Simulation summary

Within transition-state theory on r2SCAN+rVV10, one Kr atom in a-SiOC (9 at.% C, H-free, Si42C10O64 supercell) (at one supercell's bottleneck, ringed by 7 Si and 7 O atoms and centred 2.28 Å from the nearest atom of the empty host, with a closest Kr–O contact of 2.65 Å) (remark: not checked against measurements; the glass is a bond-switching model; may hold only below about 10^4 Pa; uncertain by an order of magnitude or more; a real film may be far more permeable) is found to have a log10 of the permeability in mol/(m s Pa) (that cell's, dilute gas, 25 °C) of -41.7.
Within transition-state theory on r2SCAN+rVV10, one H2O molecule in SiOCN glass (H atomic fraction 11%, model stoichiometry Si40O40N18C10H14) (site: bottleneck of one cell, ring atoms: 10 Si, 3 C, 2 N, 5 O, center to nearest atom of undisturbed glass: 2.29 Å, closest contact: H–O 1.59 Å) (remark: not checked against measurements; the glass is a bond-switching model; for the intact gas, which may also react with the glass; uncertain by an order of magnitude or more; a real film may be far more permeable) is found to have a log10 of the permeability in mol/(m s Pa) (that cell's, dilute gas, 200 °C) of -17.4 and a log10 of the permeability in mol/(m s Pa) (that cell's, dilute gas, 400 °C) of -16.8.